Formula  Symmetry  System  Functional  Remark  Result  measured
ZrTiSe2Te2  No. 164  -  r2SCAN+D3(BJ)  -  mean atomic volume 26.3 A^3/atom  -
beta-acetonitrile (methyl cyanide)  -  pressurized to 3 GPa  rVV10  -  electron band mass 0.99 m₀  -
ZnMnSi  P4/nmm  -  PBEsol  not the ground state  C13 82.01 GPa; C33 296.4 GPa; C44 31.21 GPa; largest single-site spin moment (m_max) 1.739 Bohr magnetons; Poisson's ratio (Hill) 0.328; longitudinal sound speed in the polycrystalline material 5.870 km s⁻¹  -
wurtzite boron phosphide  No. 186  -  rSCAN  -  electron band mass 0.34 m₀  BP (zincblende, F-43m): electron mass = 0.67 m_e (300 K)
NiZnC4N4  No. 132  pressurized to 3 GPa  HSE06  -  volume change -8.209 %  -
COSe  R3m  on the lattice of COS  r2SCAN+D3(BJ)  -  calculated electronic band gap 4.08 eV  -
VMnIrRh  No. 47  (001) in-plane biaxial strain of +4.5%, no out-of-plane cell relaxation  LDA  doubtful  net magnetization 0.39 μB per atom  -
In3Ga2AlP6  No. 6  pressurized to 1.5 GPa  r2SCAN  -  unit cell dimension a 5.650 angstrom; unit-cell parameter b 3.980 angstrom; cell length c 11.98 angstrom; crystallographic density Dx 4.295 g/cm³; mean nearest-neighbour distance 2.393 angstrom; shortest In–neighbor distance in the first coordination shell 2.507 angstrom  -
C18H10S4  P-1  at 2 GPa  PBEsol+D3(BJ)  -  calculated smallest direct gap 0.829 eV  -
Pb6STe5  No. 12  +2% biaxial strain parallel to (010)  r2SCAN  -  electron band mass 0.16 m₀  -
Mo6Ru7  R-3m  -  HLE17  -  N(E) within ~0.4 eV of EF 1.208 states/eV per atom  -
TaNi5  No. 189  -  r2SCAN  -  N(E) within ~0.2 eV of EF 0.761 states/eV per atom  -